First-principles data

InN3Sc2 in P-3m1, no. 164, -3.6% biaxial strain in the (0001) plane, other dimensions held by GW (G₀W₀@r2SCAN) => calculated band gap 1.88 eV
AgGeP in R3m, no. 160 by PET-OMat-S+D3(BJ) (machine-learned potential) => lowest optical phonon at the zone centre (negative if imaginary) 61.06 cm⁻¹
Ca3O5Pb in P-43m, no. 215 by DFT (r2SCAN) => hole mass (harmonic mean over directions) 1.748 m_e
Al3AsIn3N4Sb in Cm, no. 8 by hybrid DFT (HSE06) (remark: doubtful: it includes the strain energy of another functional's geometry) => energy of formation -0.28 eV/atom
L10 IrV by DFT (r2SCAN) => energy of formation -0.55 eV/atom
Ag4Mg2Sr in I4/mmm, no. 139 by DFT (PBEsol) => bulk modulus 60 GPa
ordered Mg0.75Zn0.25O in Cmmm, no. 65 by DFT (r2SCAN) => energy of formation -2.67 eV/atom
AuCu2 in Immm, no. 71, on the lattice of Pd2Au by DFT (PBEsol) => electron-phonon coupling constant λ 0.254, electrons' mean free path at 300 K 18.91 nm
Na2LiSbS4 in P-42m by r2SCAN+rVV10 => volume 35.5 Å³/atom
NbO5V in Ama2, no. 40 by HSE03 (remark: doubtful) => hole mass (harmonic mean over directions) 3.028 m_e
AlBiCd2O6 in R3, no. 146 by M11-L => mean electron mass 0.15 m_e
CoHf4Pt in P4/mmm, no. 123 by rMS-RPBEl => volume 18.4 Å³/atom
Al5GaN5Sb in R3, no. 146 by DFT (PBEsol) => elastic Debye temperature 582.5 K
TiAlB4 in P6/mmm, 1 + 1 superlattice by RPA@r2SCAN => energy of formation -0.50 eV/atom
FeO7P2Zn in P1, no. 1 by PBEsol+SOC => largest spin moment on one atom 3.582 μB, largest orbital moment on one atom, in size 0.122 μB
IrO4W in I41md, no. 109 by MACE-MPA-0 (machine-learned potential) => volume 11.7 Å³/atom
Sn3SiGe4 in Amm2 by DFT (PBEsol) => energy of formation 0.09 eV/atom
Nb3Zn in Pm-3n, no. 223 by PET-OMat-S (machine-learned potential) => longitudinal speed of sound in a polycrystal 4.660 km/s, transverse speed of sound in a polycrystal 1.766 km/s, elastic Debye temperature 230.2 K
MgS2Se2Zn3 in Pm, no. 6 by hybrid DFT (HSE06) => calculated band gap 2.88 eV
Ti3TaIr2 in Cmmm by r2SCAN+rVV10+SOC => calculated band gap 0.00 eV
Cu2Ga3La in P6/mmm, no. 191 by DFT (PBEsol) => energy of formation -0.46 eV/atom
CaCuGaLa in F-43m, no. 216 by DFT (PBEsol) => elastic Debye temperature 253.1 K
Sc4ZrO4 in I4/m by OFR2 (remark: doubtful: it includes the strain energy of another functional's geometry) => energy of formation -2.65 eV/atom
Ta3CrRu4 in Im-3m by PET-OMat-S (machine-learned potential) => bulk modulus 226 GPa